TASK run on Cs2ThI6, thin (111)-oriented layer, about 14 Å thick, orientation given in the ordered crystal's axes, with chlorine in place of the outermost iodine finished: CBM depth below vacuum = 1.65 eV